DFT results

With HISS, we obtain for Sc on Hf's site next to interstitial Cu in monoclinic HfO2 in P21/c (net spin 1 μB at charge +1 and 0 μB at charge 0) (remark: such values missed their lab check) a free-to-bound emission linewidth at 0 K (electron capture in charge state +1) of 0.47 eV.

Calculations on S on C's site next to a vacancy of C in 4H-SiC in P63mc (on the hexagonal site of C and the quasi-cubic site of C, net spin 0 μB at charge +2 and 1 μB at charge +1) with DD-r2SCAN (remark: such values missed their lab check) yield a free-to-bound emission linewidth at 0 K (electron capture in charge state +2) of 0.38 eV and an emission FWHM at 0 K for hole capture in charge state +1 of 0.36 eV.

With HISS, we obtain for a substitutional selenium impurity at the oxygen site (Se_O) in monoclinic ZrO2 (on the O site with 3 Zr neighbours at a mean 2.09 Å, net spin 0 μB at charge +2 and 1 μB at charge +1, in a metastable form at charge +2) (remark: it has rearranged away from the named sites; one charge is never the lowest (negative U); such values missed their lab check) a free-to-bound emission linewidth at 0 K (electron capture in charge state +2) of 0.56 eV.

With HISS, we obtain for a substitutional iron impurity at the hafnium site (Fe_Hf) in ordered Hf0.5Zr0.5O2 in Pc (net spin 4 μB at charge +2 and 5 μB at charge +1, in a metastable form at charge +1) (remark: the same atoms are lower as another defect; a lower electronic state was found; such values missed their lab check) a free-to-bound emission linewidth at 0 K (electron capture in charge state +2) of 0.61 eV.

With DD-r2SCAN, we obtain for a substitutional rhenium impurity at the gallium site (Re_Ga) in β-Ga2O3 in C2/m (on the Ga site with 6 O neighbours at a mean 2.00 Å, net spin 2 μB at charge +2 and 3 μB at charge +1) (remark: such values missed their lab check) a free-to-bound emission linewidth at 0 K (electron capture in charge state +2) of 0.59 eV.

Calculations on the complex formed by a substitutional zinc impurity at the gallium site and a gallium vacancy (Zn_Ga–V_Ga) in wurtzite GaN in P6_3mc (net spin 1 μB at charge +1 and 0 μB at charge 0) with DD-r2SCAN (remark: the same atoms are lower as another defect; such values missed their lab check) yield a free-to-bound emission linewidth at 0 K (electron capture in charge state +1) of 0.43 eV.

With DFT-HSE06, we obtain for the complex formed by germanium on a lattice site and zinc on a lattice site (Ge_Si–Zn_Si) in Si-I (net spin 1 μB at charge -1 and 0 μB at charge -2) (remark: such values missed their lab check) a free-to-bound emission linewidth at 0 K (electron capture in charge state -1) of 0.16 eV.

Calculations on the complex formed by a substitutional titanium impurity at the aluminum site and hydrogen in an interstitial position (Ti_Al–H_i) in wurtzite AlN in P6_3mc (net spin 0 μB at charge +2 and 1 μB at charge +1, in a metastable form at charge +2) with DD-r2SCAN (remark: one charge is never the lowest (negative U); the pair isn't bound at some charges; such values missed their lab check) yield a free-to-bound emission linewidth at 0 K (electron capture in charge state +2) of 0.63 eV and an emission FWHM at 0 K for hole capture in charge state +1 of 0.61 eV.

Calculations on the complex formed by a substitutional oxygen impurity at the nitrogen site and a nitrogen vacancy (O_N–V_N) in β-Si3N4 in P6_3/m (on the N site with 3 Si neighbours at a mean 1.73 Å and the N site with 3 Si neighbours at a mean 1.74 Å, net spin 0 μB at charge 0 and 1 μB at charge -1, in a metastable form at charge -1) with DFT-r2SCAN (remark: such values missed their lab check) yield an emission FWHM at 0 K for hole capture in charge state -1 of 0.58 eV.

With HISS, we obtain for the complex formed by a substitutional tellurium impurity at the arsenic site and a gallium vacancy (Te_As–V_Ga) in zinc-blende GaAs (net spin 2 μB at charge 0 and 1 μB at charge -1) (remark: such values missed their lab check) a free-to-bound emission linewidth at 0 K (electron capture in charge state 0) of 0.18 eV and an emission FWHM at 0 K for hole capture in charge state -1 of 0.10 eV.

Calculations on a substitutional arsenic impurity at the aluminum site (As_Al) in alpha-Al2O3 (net spin 1 μB at charge -1 and 0 μB at charge -2) with HISS (remark: such values missed their lab check) yield a free-to-bound emission linewidth at 0 K (electron capture in charge state -1) of 0.65 eV and an emission FWHM at 0 K for hole capture in charge state -2 of 0.70 eV.

Calculations on a substitutional vanadium impurity at the lanthanum site in hexagonal La2O3 in P-3m1 (net spin 0 μB at charge +2 and 1 μB at charge +1) with DFT-r2SCAN (remark: such values missed their lab check) yield a free-to-bound emission linewidth at 0 K (electron capture in charge state +2) of 0.50 eV.

With DFT-r2SCAN, we obtain for a substitutional vanadium impurity at the boron site in cubic BN (net spin 2 μB at charge 0 and 3 μB at charge -1) (remark: such values missed their lab check) an emission FWHM at 0 K for hole capture in charge state -1 of 0.50 eV.